According to GGA-PBEsol, Pt2CuZn [Fm-3m] (remark: doubtful) has an electronic density of states near the Fermi level (within about 0.2 eV) of 0.173 states/eV per atom.
According to GGA-PBE, zinc blende gallium arsenide (-1.5% biaxial strain in the (110) plane) has a strain energy of 4.914 meV per atom and an average in-plane stress (tensile positive) of -2.132 GPa.
At the AM05 level, Sc2YGa2N5 [R3m] shows a computed electronic band gap of 0.76 eV.
According to rev-vdW-DF2, TaNbO5 [Pm] (remark: doubtful) has a conduction-band effective mass of 0.56 m_0.
At the PBE+D3(BJ) level, InGaAl2O6 [Cm] shows a formation energy per atom of -2.26 eV atom⁻¹.
At the GGA-PBEsol level, FeCoB2 [P21/m] (+3.6% shear strain between [100] and [010]) shows a mean nearest-neighbour distance of 1.934 Å, a minimum distance from Co to its nearest neighbors of 2.071 Å and a d_max from Co to its first coordination shell of 2.119 Å.
At the GGA-PBEsol level, NiTa2O6 (nickel tantalate) [P-1] (+2% biaxial strain in the (001) plane) shows a magnetic moment per atom of 0.22 μB per atom.
At the LDA level, CuAlCl4 (copper(I) tetrachloroaluminate) [P2/m] (-2.4% uniaxial strain along [100]) (remark: doubtful) shows a hole eff. mass (directional harmonic avg.) of 4.101 m_0.
At the SCAN level, NbTi3Al4 [Pmmm] (on the lattice of NbTi3Si4) shows a computed electronic band gap of 0.00 eV.
According to SevenNet-0 (machine-learned potential), a 2D slab of VSe2 (vanadium diselenide) (+1.6% biaxial strain in its plane) (remark: not the ground state; without LO-TO splitting) has a highest phonon wavenumber at q = 0 (without LO–TO splitting) of 251 1/cm.
At the GGA-PBEsol level, TaNb2VO10 [P-4] (-3.6% biaxial strain in the (001) plane) (remark: doubtful) shows a hole eff. mass (directional harmonic avg.) of 1.773 m_0.
According to rev-vdW-DF2, LiZnSb (lithium zinc antimonide) [P4/nmm] (+1.5% biaxial strain in the (100) plane, other dimensions held) (remark: doubtful) has an electronic density of states near the Fermi level (within about 0.2 eV) of 0.084 states/eV per atom.
At the GGA-PBEsol level, Ta (tantalum) [Im-3m] shows a density of 17.00 g/cm³, a mean nearest-neighbour distance of 2.843 Å, a lattice constant a of 3.282 Å and a mean Ta-site bond distance (CN = 8) of 2.843 Å. As measured, it has a density of 16600 kg/m³ (at STP) and a = 3.303 Å (body-centered cubic, 293 K).
At the GGA-PBE level, a 2D slab of MgSn2O3 (remark: doubtful) shows a hole eff. mass (directional harmonic avg.) of 7.130 m_0.
According to LDA, Mn2CuSSe2 [P3m1] has a magnetic moment per atom of 1.32 μB per atom.
At the GGA-PBEsol level, FeCoMn2 [Fm-3m] (on the lattice of FeCoPd2) (remark: doubtful) shows a magnetic moment per atom of 1.80 μB per atom.